First-principles data

Calculations on CoAgCu [#44] with SevenNet-0 (machine-learned potential) yield a lowest optical phonon at the zone centre (negative if imaginary) of 99.08 cm⁻¹. With r2SCAN meta-GGA, we obtain for Mg2PdZn [#123] (ε = -3% along [110], all other strain components zero) a theoretical band gap of 0.00 eV. Calculations on Al8As7Sb [Pm] (+1.2% uniaxial strain along [010]) with DFT-LDA yield a mean electron mass of 0.14 electron masses. With DFT (PBE), we obtain for ordered AlP0.75Sb0.25 [#160] (uniaxially strained by -1% along [0001]) an energy relative to the unstrained cell of 0.965 meV/atom and a uniaxial stress, positive in tension of -1.309 GPa. With HSE06 hybrid DFT, we obtain for Cs3BrI2 [#123] (+1.5% biaxial (001) strain at constant perpendicular cell length) a theoretical smallest direct gap of 5.008 eV. With r2SCAN meta-GGA, we obtain for Si2GeP4 [P21/m] a volume of 22.1 Å³ per atom. With EAM (force field), we obtain for TaMo [#65] a bulk modulus of 232 GPa. With DFT (PBEsol), we obtain for D022 vanadium trialuminide (remark: doubtful) a density of states within about 0.2 eV of the Fermi level of 0.205 states/eV per atom. Calculations on KLaTi2O6 [#38] with SevenNet-0+D3(BJ) (machine-learned potential) yield an energy of formation of -3.18 eV per atom. With DFT (PBE), we obtain for SnHf3O8 [#12] a hole mass (harmonic mean over directions) of 1.917 m_e. With SevenNet-0 (machine-learned potential), we obtain for Ti2YScO6 [#156] (at 6 gigapascals) a volume of 11.0 Å³ per atom. With DFT (PBEsol), we obtain for SrMnIn2 [P4/nmm] a net moment of 0.00 μB per atom.